When Ga3Al2AsSb4 (R3m) (-2.4% uniaxial strain along [0001], other dimensions held) is calculated with PET-MAD-S 1.6 (machine-learned potential) (remark: without LO-TO splitting), the top optical phonon is 339 cm⁻¹.
We ran HSE06 on CdZnS2 (R3m) (remark: without LO-TO splitting) and found that its top optical phonon is 334 cm⁻¹.